[r²SCAN] MoSiC2 in R3m: bulk modulus = 273 GPa
[r2SCAN+U] orthorhombic MnFe₂TiO₆ in Pna2₁: bulk modulus = 119 GPa
[r²SCAN] rhombohedral BiInTe₂ in R3m: bulk modulus = 20 GPa
[r²SCAN] cubic Co₃Cu in Pm3̄m: bulk modulus = 196 GPa
[GGA-PBEsol] cubic La₃Cu₃P₄ in I4̄3d: bulk modulus = 97 GPa
[r2SCAN+rVV10] rhombohedral RuIr₃GaGe₃ in R3: bulk modulus = 142 GPa
[r2SCAN+U] rhombohedral KYO₂ in R3̄m: bulk modulus = 89 GPa
[r²SCAN] monoclinic Zn₂BiSb₃ in P2₁/c: bulk modulus = 41 GPa
[GGA-PBEsol] rhombohedral CuSbTeSe in R3m: bulk modulus = 62 GPa
[r²SCAN] HfTaW2C in P4/mmm: bulk modulus = 255 GPa
[GGA-PBEsol] cubic Th₄Ru₇As₆ in Im3̄m: bulk modulus = 179 GPa
[r2SCAN+rVV10] trigonal Be₄VS₅ in P3m1: bulk modulus = 93 GPa
[r²SCAN] Sc2MgTiB4N2 in P2/m: bulk modulus = 198 GPa
[r²SCAN] Ge2ON2 in P-62m: bulk modulus = 103 GPa
[r²SCAN] rhombohedral Ni₃In₂SbO₈ in R3̄m: bulk modulus = 162 GPa
[r2SCAN+U] rhombohedral CaPbFeNbO₆ in R3: bulk modulus = 142 GPa